First-principles data

crystal	space group	case	method	result	experiment
Lu2Sn2O7	P41212	-	G0W0 with spin-orbit coupling	calculated energy band gap 4.74 eV	-
triclinic Cs<sub>2</sub>TlGe<sub>3</sub>F<sub>9</sub>	#1	-	r2SCAN	bulk modulus K 13 GPa	-
tetragonal ScZr<sub>4</sub>Os<sub>5</sub>(312)	#83	-	r2SCAN	surface energy per unit area 2.82 J/m2	-
HfBeGe	P-6m2	-	PBEsol	total magnetic moment per atom 0.00 μB/atom	-
trigonal KMgAlP<sub>2</sub>	#156	temperature: 300	Boltzmann equation in r2SCAN	Tr(κ<sub>L</sub>)/3 at 300 K from DFT (r2SCAN) and the Boltzmann transport equation 5.93 W/(m·K); lattice thermal conductivity along the least conductive direction at 300 K (r2SCAN) 2.52 W/(m·K); r2SCAN anisotropy ratio (max/min) of the lattice thermal conductivity κ<sub>L</sub> at 300 K 3; mean phonon Γ/ω (r2SCAN, 300 K) 1.2 %; relative coherence contribution to the lattice thermal conductivity at 300 K (BTE, r2SCAN) 1.54 %	-
beta-Be<sub>3</sub>N<sub>2</sub>	-	-	r2SCAN+rVV10	shear modulus G 190 GPa; E-modulus 445 GPa	-
trigonal AgCu<sub>5</sub>O<sub>3</sub>	#164	-	r2SCANh	V/N 13.7 Å³ per atom	-
orthorhombic CaMoO<sub>3</sub>	#62	-	r2SCAN+U	shear modulus G 83 GPa; E-modulus 216 GPa	-
monoclinic In<sub>16</sub>O<sub>17</sub>	#8	temperature: 300	r2SCAN	phonon thermal conductivity κ<sub>ph</sub> in the direction where it is highest, from the Boltzmann equation with r2SCAN at 300 K 3.23 W/(m·K); direction-averaged phonon thermal conductivity of the isotopically pure crystal at 300 K from the Boltzmann transport equation with r2SCAN 2.44 W/(m·K); 4ph scattering rate Γ<sub>4ph</sub> normalised by the total rate for heat-carrying modes at 300 K (BTE with r2SCAN force constants) 35.6 %; r2SCAN BTE mean free path Λ<sub>50</sub> at 50% thermal conductivity accumulation at 300 K 9.1 nm; r2SCAN phonon thermal conductivity in the a direction at 300 K from Boltzmann transport theory 2.99 W/(m·K); b-axis lattice thermal conductivity at 300 K from the Boltzmann transport equation with r2SCAN 1.09 W/(m·K)	-
orthorhombic Zr<sub>9</sub>S	#70	wavelength: 633, thickness: 10	r2SCAN, from the optical spectrum	Drude plasma frequency 1.50 eV	-
monoclinic Al<sub>2</sub>CN	#6	-	r2SCAN	formation energy per atom -0.51 eV atom⁻¹	-
tetragonal Ta<sub>2</sub>VRe<sub>2</sub>	#139	spin-orbit: if heavy	the Boltzmann equation for a metal (on r2SCAN's electron-phonon coupling, with PBEsol's spin-orbit correction)	phonon contribution to the electrical resistivity at 300 K at the r2SCAN level, with any spin-orbit coupling (SOC) correction included 5.75 μΩ-cm; smallest principal value of the phonon-limited resistivity tensor at 300 K 4.74 μΩ-cm; ratio of the resistivity along the least conductive direction to that along the most conductive 2.11; electron mean free path λ at 300 K (r2SCAN, with any SOC correction) 29.5 nm; Drude momentum relaxation time of electrons at 300 K in r2SCAN, with any spin-orbit coupling correction included 37.8 fs; electrical resistivity of a square nanowire 8 nm wide at 300 K (r2SCAN, with any SOC correction) 23.7 μΩ-cm	-
tetragonal NaInBi	#129	-	r2SCAN+rVV10	V/N 32.5 Å³ per atom	-
orthorhombic Y<sub>2</sub>InN	#63	-	r2SCAN, with independent particles	film k at 365 nm 2.16; 365 nm refractive index (RI) of the film 2.23	-
triclinic Hf<sub>2</sub>MoO<sub>6</sub>	#2	-	r2SCAN+U	phonon mean free path at 50% cumulative lattice thermal conductivity at 300 K (BTE, r2SCAN+U) 73.7 nm; r2SCAN+U BTE 4ph share of heat-carrying phonon scattering at T = 300 K 2.4 %	-
tetragonal V<sub>7</sub>Fe<sub>17</sub>Ga<sub>4</sub>Al<sub>4</sub>	#139	pair: Fe V	a learned potential	minimum ΔE<sub>swap</sub> for one atom pair (MLIP energies and geometries, no DFT relaxation) -0.08 eV; ΔE of the lowest-energy other atomic arrangement vs. the reference crystal by machine-learning force field (minimal cells, or any cell if clearly more stable than the reference, MLFF-relaxed and not DFT-relaxed) -1 meV atom⁻¹	-
triclinic CsLiBe<sub>2</sub>I<sub>3</sub>BrCl<sub>2</sub>	#1	-	r2SCAN, static, by perturbation theory	static powder SHG coefficient 1.88 pm/V; maximum static nonlinear optical coefficient d over all directions for parallel polarisations 3.94 pm/V	-
trigonal Zr<sub>3</sub>WAl<sub>2</sub>	#164	-	a learned potential, on a structure that the potential relaxed and DFT didn't	mean atomic volume of the structure optimised with a machine-learned potential and not with DFT 18.83 Å³ per atom; formation energy from a machine-learning potential on its own relaxed structure without DFT relaxation -0.307 eV atom⁻¹; machine-learned force field energy above the hull of competing phases (MLFF-optimised geometry, not optimised by DFT) 88 meV atom⁻¹	-
antiperovskite Mg<sub>3</sub>BiN	-	temperature: 600, bands: hse06, carriers: holes, doping: 19	AMSET without the carriers' screening of phonons (r2SCAN's bands fitted to HSE06's, with spin-orbit coupling)	p-type carrier mobility at 600 K computed with AMSET 89 cm² V⁻¹ s⁻¹; AMSET hole mobility along the second-best axis at 600 K 89 cm² V⁻¹ s⁻¹; polar optical phonon (POP) fraction of intrinsic hole scattering at 600 K 98 %; hole POP scattering rate at 600 K (undoped crystal) 73.0 per ps; AMSET-calculated mobility at 600 K for a hole concentration of 10¹⁹ cm⁻³ 74 cm² V⁻¹ s⁻¹; AMSET-predicted p-type electrical conductivity at a carrier density of 10¹⁹ cm⁻³ and T = 600 K 119 S/cm	-
orthorhombic ordered In<sub>0.5</sub>Ga<sub>0.5</sub>As	#33	-	r2SCAN+rVV10	bulk modulus K 67 GPa	-
cubic HgTe	#205	-	r2SCAN+rVV10	bulk modulus K 42 GPa	HgTe (4-coordinated): bulk modulus 42.3 GPa
La2GaAlO6	P21/c	temperature: 300	Boltzmann equation in r2SCAN	lattice thermal conductivity (κ<sub>xx</sub> + κ<sub>yy</sub> + κ<sub>zz</sub>)/3 at 300 K in r2SCAN 5 W/(m·K); lowest directional κ<sub>L</sub> at 300 K (r2SCAN, phonon BTE) 4.41 W/(m·K); lattice thermal conductivity anisotropy ratio κ<sub>max</sub>/κ<sub>min</sub> at 300 K (BTE, r2SCAN) 1.30; average phonon linewidth-to-frequency ratio at 300 K from the Boltzmann transport equation with r2SCAN 2.74 %; relative coherence contribution to the lattice thermal conductivity at 300 K (BTE, r2SCAN) 15.99 %	-
monoclinic Ba<sub>4</sub>Ca<sub>2</sub>LaAgHf<sub>8</sub>O<sub>24</sub>	#6	temperature: 300	Boltzmann equation in the hybrid HSE06	orientationally averaged κ<sub>ph</sub> at T = 300 K from the BTE with HSE06 force constants 1.75 W/(m·K); lattice contribution to the thermal conductivity at 300 K, minimized over direction (Boltzmann equation, HSE06 hybrid functional) 1.53 W/(m·K); max/min LTC anisotropy at 300 K (DFT-HSE06 + BTE) 1.27; mean relative phonon linewidth at 300 K (BTE, HSE06) 4.26 %; proportion of lattice thermal conductivity due to interband phonon tunnelling at 300 K (Boltzmann transport, HSE06) 42.24 %	-
orthorhombic KCaH<sub>3</sub>	#62	-	HSE06	formation energy per atom -0.42 eV atom⁻¹	-